Simulation summary

With HSE06, we obtain for diamond-cubic Ge a theoretical widest gap near the Fermi level of 0.257 eV and a theoretical gap between filled and empty levels of 0.257 eV.
With r2SCAN+D3(BJ), we obtain for a sheet of alpha-As2Te3 in #12 (1 layer) a cleavage energy of 0.41 J/m2.
With PBEsol, we obtain for YLuAl2O6 in #155 (remark: doubtful: the cell and its end members may not have kept one structure) an energy of mixing from YAlO3 and LuAlO3 in the R-3c structure of 2.295 meV/atom.
Calculations on the (010) ordered Mo0.75W0.25Si2 surface in #71 (3.9 Å film) with r2SCAN+rVV10 (remark: doubtful: it includes the strain energy of another functional's geometry) yield a surface energy of 2.75 J/m2.
Calculations on a neutral Ta-on-Si antisite in TaSiC2 in #186 (32-atom cell) with PBE yield a mean outward shift of the defect site's first shell of neighbours of 0.122 Å and a largest shift of a host atom of 0.167 Å.
With PBE+D3(BJ), we obtain for a sheet of Sn2GeSe6 in #148 (1 layer) an electron affinity of 5.33 eV.
Calculations on TiSn2S6 in #12 with PET-OMAD-S+D3(BJ) (machine-learned potential) yield a volume of 19.8 Å³/atom.
With rev-vdW-DF2, we obtain for a sheet of Mo4S5SeTe2 in #8 (1 layer) (remark: doubtful) an electron affinity of 3.85 eV.
Calculations on the (010) Pb3Se2Te surface in #11 (8.8 Å film) with PBEsol yield a mean distance to the nearest neighbour of 2.887 Å, a distance between the film's outermost nuclei of 6.979 Å and a shortest distance between two atoms of 2.847 Å.
With PET-OMat-S (machine-learned potential), we obtain for the (11-20) rhombohedral LiNbO3 surface in #161 (7.7 Å film) a surface energy of 1.01 J/m2.
With PBE, we obtain for InCu3O2 in P2 (remark: doubtful) a lattice constant b of 4.356 Å.
With GFN1-xTB (tight binding), we obtain for a P-for-Se substitution (site 2 of 3) in WMoSSe3 in #31 (16.7% P) a theoretical widest gap near the Fermi level of 0.259 eV and a theoretical gap between filled and empty levels of 0.000 eV.
With PBEsol, we obtain for a (110) film of Fe (about 14 Å thick, with Ni for the outermost Fe) a density of states within about 0.2 eV of the Fermi level of 1.025 states/eV per atom, a spin polarisation near the Fermi level of 6.16 % and a largest spin moment on one atom of 2.462 μB.
With HSE03, we obtain for Sn2GeSiO8 in #6 a theoretical widest gap near the Fermi level of 2.737 eV and a theoretical gap between filled and empty levels of 2.737 eV.
With PET-OMat-S (machine-learned potential), we obtain for a Ga-for-Re substitution in Cs2ReCl6 in #225 (1 in 4) a substitution energy of -1.45 eV.
Experimentally, GaN (P63mc) has an ionisation energy of 7.5 eV (p-type; sum of electron affinity and band gap). Calculations on the (110) beta-GaN surface (9.5 Å film) with WC+SOC yield an ionization energy of 5.86 eV.